formula; space group; case; functional; remark; electronic density of states near the Fermi level (within about 0.2 eV) [states/eV per atom]; near-EF spin polarization [%]; maximum local spin moment [Bohr magnetons]
Cu8 V1; I4/mmm; uniaxial [001] strain of +3%; hybrid DFT (HSE06); not the ground state; 0.266; 5.77; 2.320